Crystal	System	Functional	Remark	Result
amorphous In-Ga-Zn oxide (In:Ga:Zn = 2:3:1)	In atom (neighbours O at 2.08, 2.10 and 2.11 Å; H at 1.77 and 2.19 Å; nearest metal Ga at 3.19 Å; 1.77 Å from the defect) at an O vacancy holding two H (charge 0; as two H on metals; the missing O was bonded to 1 In and 2 Ga; nearest metals In at 1.9 Å, Ga at 2.0 Å, Ga at 2.5 Å, Ga at 3.2 Å and Ga at 3.6 Å)	r²SCAN ΔSCF	not checked against measurements; a learned potential made the glass; includes a lasting rearrangement of the glass	core-level In 3d binding-energy shift (relative to its element's mean in the defect-free film) 0.07 eV
amorphous In-Ga-Zn oxide (In:Ga:Zn = 3:1:2)	nearest metal to an H on metal at an O vacancy holding two H (charge 0)	HSE06 ΔSCF on r²SCAN geometries	not checked against measurements; a learned potential made the glass; some sites include a lasting rearrangement of the glass	core-level In 3d binding-energy shift (relative to its element's mean in the defect-free film, mean over 8 sites where that is In) 0.13 eV; core-level In 3d binding-energy shift (relative to its element's mean in the defect-free film, lowest of 8 sites where that is In) -0.20 eV; core-level In 3d binding-energy shift (relative to its element's mean in the defect-free film, highest of 8 sites where that is In) 0.44 eV; scatter (1σ) of the core-level In 3d binding-energy shift (over 8 sites where that is In) 0.19 eV; core-level In 3d binding-energy shift (relative to its element's mean in the defect-free film, mean over the 3 sites where it's bonded to 4 O and 1 H) 0.14 eV; core-level In 3d binding-energy shift (relative to its element's mean in the defect-free film, mean over the 3 sites where it's bonded to 5 O and 1 H) 0.15 eV
a-InZnO (In:Zn = 5:1)	In atom (neighbours O at 2.06, 2.11, 2.13 and 2.17 Å; H at 1.89 Å; nearest metal Zn at 2.99 Å; 1.89 Å from the defect) at an O vacancy holding one H (charge +1; as H on metal; the missing O was bonded to 3 In and 1 Zn; nearest metals In at 2.1 Å, In at 2.2 Å, In at 2.6 Å, Zn at 3.3 Å and In at 3.4 Å)	HSE06 ΔSCF on r²SCAN geometries	not checked against measurements; a learned potential made the glass; without the cell's charged background, about 0.2 eV higher per unit of positive charge	core-level In 3d binding-energy shift (relative to its element's mean in the defect-free film) 0.20 eV
a-InGaO (In:Ga = 2:1)	In atom (with a share of the trapped electrons; neighbours O at 2.10, 2.13, 2.17 and 2.24 Å; nearest metal In at 2.99 Å; 2.02 Å from the defect) at an O vacancy (charge 0; the missing O was bonded to 3 In; nearest metals In at 1.7 Å, In at 2.0 Å, In at 2.2 Å, In at 3.2 Å and In at 3.3 Å)	r²SCAN ΔSCF	not checked against measurements; a learned potential made the glass	core-level In 3d binding-energy shift (relative to its element's mean in the defect-free film) 0.03 eV
amorphous oxide with a metal composition of In:Ga:Zn = 2:1:1	metal with a share of the trapped electrons at an O vacancy (charge 0)	r²SCAN ΔSCF	not checked against measurements; a learned potential made the glass; some sites may ionize in a larger cell; some sites include a lasting rearrangement of the glass	core-level In 3d binding-energy shift (relative to its element's mean in the defect-free film, mean over the 10 sites where it's bonded to 5 O) -0.40 eV
amorphous In2O3	In atom (with a share of the trapped electrons; neighbours O at 2.15, 2.18, 2.19 and 2.32 Å; nearest metal In at 2.88 Å; 2.01 Å from the defect) at an O vacancy (charge 0; the missing O was bonded to 3 In; nearest metals In at 1.8 Å, In at 2.0 Å, In at 2.6 Å, In at 3.5 Å and In at 3.8 Å)	LAK ΔSCF on r²SCAN geometries	not checked against measurements; a learned potential made the glass; the structure isn't a minimum in HSE06	core-level In 3d binding-energy shift (relative to its element's mean in the defect-free film) -0.13 eV
amorphous oxide with a metal composition of In:Ga:Zn = 3:1:1	In atom (neighbours O at 2.13, 2.13, 2.20, 2.30 and 2.40 Å; H at 1.86 Å; nearest metal Ga at 2.93 Å; 1.86 Å from the defect) at an O vacancy with one H 2.8 Å away (charge -1; as H on metal; the missing O was bonded to 3 In; the metals nearest to the vacant site are In at 1.6 Å, In at 1.8 Å, In at 2.3 Å, In at 3.2 Å and Ga at 3.6 Å)	LAK ΔSCF on r²SCAN geometries	not checked against measurements; a learned potential made the glass; it may ionize in a larger cell; metals trap two of the electrons, and in HSE06 such forms are almost never as stable as charge +1; without the cell's charged background, about 0.2 eV higher per unit of positive charge	core-level In 3d binding-energy shift (relative to its element's mean in the defect-free film) 0.14 eV
a-InGaO (In:Ga = 1:2)	In atom (with a share of the trapped electrons; neighbours O at 2.12, 2.21, 2.23, 2.34 and 2.41 Å; nearest metal In at 2.78 Å; 2.61 Å from the defect) at interstitial H (charge -1; as a hydroxyl; nearest metals Ga at 2.4 Å, Ga at 2.6 Å, In at 2.6 Å, Ga at 2.7 Å and In at 3.0 Å)	LAK ΔSCF on r²SCAN geometries	not checked against measurements; a learned potential made the glass; metals trap two of the electrons, and in HSE06 such forms are almost never as stable as charge +1; without the cell's charged background, about 0.2 eV higher per unit of positive charge	core-level In 3d binding-energy shift (relative to its element's mean in the defect-free film) -0.32 eV